Calculated properties

At the HSE06 level, trigonal CsPu(PO4)2 (P-3) shows a theoretical E_gap of 2.18 eV.
At the G₀W₀@PBE level, wurtz-stannite copper zinc silicon sulfide (single point on the r2SCAN geometry) shows a theoretical E_gap of 2.69 eV. Experimentally, it has a band gap of 3.1 eV (wurtz-stannite, indirect, E parallel to c, extrapolated to 0 K).
According to r2SCAN+rVV10, Cs2HgUCl6 (P21/m) has a Hg-site V_zz of -4.21 ×10²¹ V/m², an EFG asymmetry parameter η at the Hg site of 0.54, an absolute value of eQV_zz/h at the mercury nucleus of 39.4 MHz and a position of the highest-frequency peak in the mercury NQR spectrum of 20.6 MHz.
At the r2SCAN level, triclinic Ag6AuSb (P-1) shows an Au-site V_zz of 14.4 ×10²¹ V/m², an EFG asymmetry parameter η at the Au site of 0.04, an absolute value of eQV_zz/h at the gold nucleus of 191 MHz and a position of the highest-frequency peak in the gold NQR spectrum of 95.3 MHz.
At the r2SCAN+rVV10 level, NaTeCl6 (C2/m) shows an E_form of -1.00 eV atom⁻¹.
According to HSE06+SOC, trigonal HgCdSe2 (P3m1) has an undoped Seebeck coefficient at room temperature of -684 uV/K, an undoped Seebeck coefficient at 600 K of -343 uV/K and an undoped Seebeck coefficient at 900 K of -231 uV/K.
According to r2SCAN+SOC, hexagonal Ba5Ru2O9Cl2 (P6_3/mmc) has a Ru orbital magnetic moment (spin quantization axis along c) of -0.016 μ_B and a m_L(Ru) with spins along the a direction of -0.014 μ_B.
At the r2SCAN+rVV10 level, the 197Au Mössbauer spectrum of CsKAu4P2 (I-4m2) shows an Au quadrupole splitting of -6.39 mm/s, an Au-site V_zz of -57.6 ×10²¹ V/m² and an EFG asymmetry parameter η at the Au site of 0.53.
According to r2SCAN+rVV10, RhIrBi6 (C2/m) has an Ir-site V_zz of -0.76 ×10²¹ V/m², an EFG asymmetry parameter η at the Ir site of 0.62, an absolute value of eQV_zz/h at the iridium nucleus of 14.9 MHz and a position of the highest-frequency peak in the iridium NQR spectrum of 7.94 MHz.
At the r2SCAN+SOC level, Ti2CrCu (P4/mmm) shows a MAE per unit volume of -0.024 MJ/m³ and a magneto-crystalline anisotropy energy E_MCA of -0.0087 meV per magnetic atom.
According to r2SCAN with HSE06's shift, melt-quenched amorphous Ge0.47Si0.13Sb0.09Te0.31 (remark: a learned potential made the glass; this method failed a lab check: Tauc gap, between like materials) has a theoretical Tauc band gap of 0.501 eV.
According to r2SCAN+rVV10, BaSrIr2Si2 (P4mm) has an Ir-site V_zz of 10.8 ×10²¹ V/m², an EFG asymmetry parameter η at the Ir site of 0.12, an absolute value of eQV_zz/h at the iridium nucleus of 213 MHz and a position of the highest-frequency peak in the iridium NQR spectrum of 107 MHz.
At the r2SCAN shifted to the HSE06 gap level, Cs4Nb3Si4O17 (C2/m) shows a direct optical absorption coefficient α at λ = 589 nm of 1.1 per μm.
At the r2SCAN+SOC level, free carriers (electrons) in hexagonal Ba3InB9O18 (P6_3/m) shows a thermoelectric power at 600 K and a carrier density of 1e+21 cm⁻³ of -21 uV/K.
At the r2SCAN+SOC level, orthorhombic ZrMnAs (Pnma) shows a MAE per unit volume of 0.043 MJ/m³ and a magneto-crystalline anisotropy energy E_MCA of 0.013 meV per magnetic atom.
According to HSE06, a Mn substitutional on Sn in melt-quenched amorphous O-Zn-Sn (20 at.% Zn and 20 at.% Sn, balance O) (remark: this method missed its lab check; a learned potential made the glass; often inside a band) has a trap level σ over sites (vertical transition 0 → -1, energies from E_v) of 0.28 eV.
At the r2SCAN level, rhombohedral Ba3Ir2O9 (R-3c) shows an absolute value of eQV_zz/h at the iridium nucleus of 13.5 MHz and a position of the highest-frequency peak in the iridium NQR spectrum of 6.75 MHz.
At the r2SCAN+rVV10 level, the 189Os Mössbauer spectrum of monoclinic BaOs2O8 (C2/m) shows an electric quadrupole interaction parameter eQV_zz for osmium of -7.70 mm/s, an Os-site V_zz of -10.8 ×10²¹ V/m² and an EFG asymmetry parameter η at the Os site of 0.79.
At the r2SCAN+U level, monoclinic MnInVF6 (C2) shows a 1D u_rms(Mn) at 298 K of 0.147 Å, a 1D u_rms(In) at 298 K of 0.189 Å, a 1D u_rms(V) at 298 K of 0.136 Å and a 1D u_rms(F) at 298 K of 0.181 Å.
At the r2SCAN level, the 193Ir Mössbauer spectrum of Sc3Ir2Pd (P4/mmm) shows an Ir quadrupole splitting of 1.28 mm/s, an Ir-site V_zz of 8.28 ×10²¹ V/m² and an EFG asymmetry parameter η at the Ir site of 0.00.
According to r2SCAN, orthorhombic CaAuAl4 (Cmcm) has an Au-site V_zz of 4.38 ×10²¹ V/m² and an EFG asymmetry parameter η at the Au site of 0.91.
At the r2SCAN level, monoclinic Sc2(SeO3)2(SeO4) (P2_1/c) (300 K) shows a κ_L ∥ a (within one 100 nm grain) of 1.1 W m⁻¹ K⁻¹.
According to r2SCAN, the 197Au Mössbauer spectrum of orthorhombic AuInSnS3 (Cmcm) has an Au quadrupole splitting of -4.59 mm/s, an Au-site V_zz of -43.3 ×10²¹ V/m² and an EFG asymmetry parameter η at the Au site of 0.01.
At the r2SCAN+SOC level, free holes in monoclinic AuSb2S2 (P2_1/m) (remark: The undoped crystal's own electrons and holes change the coefficient by 10 μV/K or more up to 10²¹ per cm³ at 300 K, up to 10²¹ at 600 K and up to 10²¹ at 900 K, and the second set's often at heavier doping and lower temperature too. Those values hang on the overlap, and on giving electrons and holes the same relaxation time. r2SCAN can close a real gap. HSE06 gives these bands no gap) shows a thermoelectric power at 900 K and a carrier density of 1e+18 cm⁻³ of 5 uV/K, a thermoelectric power at 900 K and a carrier density of 1e+19 cm⁻³ of 5 uV/K, a thermoelectric power at 900 K and a carrier density of 1e+20 cm⁻³ of 5 uV/K and a thermoelectric power at 900 K and a carrier density of 1e+21 cm⁻³ of 5 uV/K.